r2SCAN meta-GGA gives a Ga atom (bonded to 5 O; 2.52 Å from the defect) at interstitial H (charge +1; as a hydroxyl; nearest metals Ga at 2.3 Å, Ga at 2.5 Å, In at 2.5 Å, Ga at 2.6 Å and Ga at 3.0 Å) in amorphous In-Ga oxide (In:Ga = 1:5) (remark: such values missed their lab check; a learned potential made the glass; the sign means little, as η is near 1) a quadrupole coupling C_Q of ⁷¹Ga of 15.2 MHz and a field-gradient asymmetry η of 0.97. LAK on r2SCAN geometries predicts that a Ga atom (bonded to 5 O at 1.86 to 2.06 Å) in amorphous InGaZnO_x (In/Ga/Zn molar ratio 2/3/1) (defect-free, quenched sample 7) (remark: such values missed their lab check; a learned potential made the glass) has a quadrupole coupling C_Q of ⁷¹Ga of -10.2 MHz. r2SCAN meta-GGA gives a Ga atom (bonded to 4 O; 3.54 Å from the defect) at an O vacancy (charge +2; the missing O was bonded to 3 In; nearest metals In at 2.2 Å, In at 2.5 Å, In at 3.1 Å, Ga at 3.5 Å and In at 3.5 Å) in amorphous InGaZnO_x (In/Ga/Zn molar ratio 3/1/1) (remark: such values missed their lab check; a learned potential made the glass) a quadrupole coupling C_Q of ⁷¹Ga of -23.0 MHz and a field-gradient asymmetry η of 0.77. LAK on r2SCAN geometries gives a Ga atom (bonded to 4 O at 1.83 to 1.87 Å) in In-Ga-O in the amorphous phase (In:Ga at. ratio 1:2) (defect-free, quenched sample 4) (remark: such values missed their lab check; a learned potential made the glass; the sign means little, as η is near 1) a quadrupole coupling C_Q of ⁷¹Ga of 11.9 MHz. r2SCAN meta-GGA predicts that a Ga atom (bonded to 4 O; 3.07 Å from the defect) (the higher in coupling of 2 such) at an O vacancy (charge +2; the missing O was bonded to 1 Ga and 2 Zn; nearest metals Zn at 2.3 Å, Zn at 2.4 Å, Zn at 2.9 Å, Ga at 3.0 Å and Ga at 3.1 Å) in amorphous InGaZnO_x (In/Ga/Zn molar ratio 1/3/6) (remark: such values missed their lab check; a learned potential made the glass; includes a lasting rearrangement of the glass) has a quadrupole coupling C_Q of ⁷¹Ga of 17.9 MHz and a field-gradient asymmetry η of 0.62. HSE06 on r2SCAN geometries gives a Ga atom (with a share of the trapped electrons; neighbours O at 1.91, 1.93 and 2.00 Å; nearest metal Zn at 2.60 Å; 1.48 Å from the defect) at an O vacancy (charge 0; the missing O was bonded to 1 Ga and 2 Zn; nearest metals Ga at 1.5 Å, Zn at 1.5 Å, Zn at 2.2 Å, Zn at 3.2 Å and Zn at 3.6 Å) in Ga-Zn-O in the amorphous phase (Ga:Zn at. ratio 1:5) (remark: such values missed their lab check; a learned potential made the glass) a quadrupole coupling C_Q of ⁷¹Ga of -22.3 MHz and a field-gradient asymmetry η of 0.55. r2SCAN meta-GGA gives a Ga atom (bonded to 4 O; 3.24 Å from the defect) at interstitial H (charge +1; as a hydroxyl; nearest metals Ga at 2.5 Å, In at 2.6 Å, In at 2.9 Å, Ga at 3.1 Å and Ga at 3.2 Å) in In-Ga-O in the amorphous phase (In:Ga at. ratio 1:1) (remark: such values missed their lab check; a learned potential made the glass) a quadrupole coupling C_Q of ⁷¹Ga of 21.0 MHz and a field-gradient asymmetry η of 0.77. LAK on r2SCAN geometries predicts that a Ga atom (bonded to 4 O; to 5 O without the defect; 2.33 Å from the defect) at an O vacancy (charge 0; the missing O was bonded to 3 Ga; nearest metals Ga at 1.4 Å, Ga at 1.7 Å, Ga at 2.3 Å, Ga at 3.0 Å and Ga at 3.6 Å) in Ga2O3 with an amorphous structure (remark: such values missed their lab check; a learned potential made the glass) has a quadrupole coupling C_Q of ⁷¹Ga of 14.2 MHz. r2SCAN with semicore states gives a Ga atom (bonded to 4 O at 1.81 to 1.86 Å) in Ga-Zn-O in the amorphous phase (Ga:Zn at. ratio 2:1) (defect-free, quenched sample 7) (remark: such values missed their lab check; a learned potential made the glass; the sign means little, as η is near 1) a quadrupole coupling C_Q of ⁷¹Ga of -11.8 MHz. LAK on r2SCAN geometries gives a Ga atom (bonded to 4 O; 3.79 Å from the defect) at interstitial H (charge +1; as a hydroxyl; nearest metals Ga at 2.4 Å, Ga at 2.5 Å, Ga at 2.9 Å, Ga at 3.1 Å and Zn at 3.3 Å) in Ga-Zn-O in the amorphous phase (Ga:Zn at. ratio 5:1) (remark: such values missed their lab check; a learned potential made the glass) a quadrupole coupling C_Q of ⁷¹Ga of 31.7 MHz. r2SCAN meta-GGA predicts that a Ga atom (bonded to 4 O; to 5 O without the defect; 2.81 Å from the defect) at an O vacancy (charge +2; the missing O was bonded to 3 Ga; nearest metals Ga at 2.2 Å, Ga at 2.5 Å, Ga at 2.6 Å, Ga at 2.8 Å and Ga at 3.1 Å) in In-Ga-O in the amorphous phase (In:Ga at. ratio 2:1) (remark: such values missed their lab check; a learned potential made the glass; the structure isn't a minimum in HSE06) has a quadrupole coupling C_Q of ⁷¹Ga of 33.5 MHz and a field-gradient asymmetry η of 0.83. r2SCAN with semicore states gives a Ga atom (bonded to 5 O at 1.84 to 2.14 Å) in amorphous InGaZnO_x (In/Ga/Zn molar ratio 1/2/1) (defect-free, quenched sample 7) (remark: such values missed their lab check; a learned potential made the glass) a quadrupole coupling C_Q of ⁷¹Ga of 15.9 MHz. r2SCAN meta-GGA gives a Ga atom (bonded to 4 O; 3.00 Å from the defect) at an O vacancy with one H 3.8 Å away (charge -1; as H on metal; the missing O was bonded to 2 Ga and 1 Zn; the metals nearest to the vacant site are Zn at 1.7 Å, Ga at 1.8 Å, Zn at 2.1 Å, Zn at 2.4 Å and Zn at 2.8 Å) in Ga-Zn-O in the amorphous phase (Ga:Zn at. ratio 1:2) (remark: such values missed their lab check; a learned potential made the glass; metals trap two of the electrons, and in HSE06 such forms are almost never as stable as charge +1) a quadrupole coupling C_Q of ⁷¹Ga of 28.1 MHz and a field-gradient asymmetry η of 0.81. LAK on r2SCAN geometries predicts that a Ga atom (bonded to 4 O; 3.90 Å from the defect) at an O vacancy holding two H (charge +2; as one H on metal and a hydroxyl; the missing O was bonded to 1 Ga and 3 Zn; nearest metals Zn at 1.8 Å, Zn at 1.9 Å, Ga at 2.2 Å, Zn at 2.9 Å and Ga at 3.3 Å) in amorphous InGaZnO_x (In/Ga/Zn molar ratio 1/3/2) (remark: such values missed their lab check; a learned potential made the glass) has a quadrupole coupling C_Q of ⁷¹Ga of 12.7 MHz. LAK on r2SCAN geometries gives a Ga atom (bonded to 4 O; 3.89 Å from the defect) at an O vacancy holding one H (charge -1; as H on metal; the missing O was bonded to 3 In and 1 Zn; nearest metals In at 2.1 Å, In at 2.1 Å, In at 2.4 Å, Zn at 2.4 Å and Zn at 3.0 Å) in amorphous InGaZnO4 (remark: such values missed their lab check; a learned potential made the glass; it may ionize in a larger cell; metals trap two of the electrons, and in HSE06 such forms are almost never as stable as charge +1) a quadrupole coupling C_Q of ⁷¹Ga of 10.5 MHz. r2SCAN meta-GGA gives a Ga atom (bonded to 4 O; 3.82 Å from the defect) at an O vacancy holding one H (charge +1; as H on metal; the missing O was bonded to 2 In and 1 Ga; nearest metals Ga at 2.0 Å, In at 2.3 Å, In at 2.7 Å, Zn at 3.7 Å and Ga at 3.8 Å) in amorphous InGaZnO_x (In/Ga/Zn molar ratio 10/1/1) (remark: such values missed their lab check; a learned potential made the glass) a quadrupole coupling C_Q of ⁷¹Ga of 15.3 MHz and a field-gradient asymmetry η of 0.13. LAK on r2SCAN geometries predicts that a Ga atom (bonded to 5 O; 3.28 Å from the defect) at interstitial H (charge -1; as H on metal; nearest metals Ga at 1.5 Å, Ga at 2.6 Å, Ga at 2.6 Å, In at 2.9 Å and Zn at 3.2 Å) in amorphous In-Ga-Zn oxide (In:Ga:Zn = 1:4:1) (remark: such values missed their lab check; a learned potential made the glass; usually not the lowest form at this charge; includes a lasting rearrangement of the glass) has a quadrupole coupling C_Q of ⁷¹Ga of -20.4 MHz. r2SCAN meta-GGA predicts that a Ga atom (bonded to 4 O; 3.19 Å from the defect) at interstitial H (charge -1; as H on metal; nearest metals In at 1.8 Å, Zn at 2.0 Å, In at 2.6 Å, Ga at 3.0 Å and Ga at 3.2 Å) in amorphous InGaZnO_x (In/Ga/Zn molar ratio 4/1/1) (remark: such values missed their lab check; a learned potential made the glass; usually not the lowest form at this charge) has a quadrupole coupling C_Q of ⁷¹Ga of 11.4 MHz and a field-gradient asymmetry η of 0.47.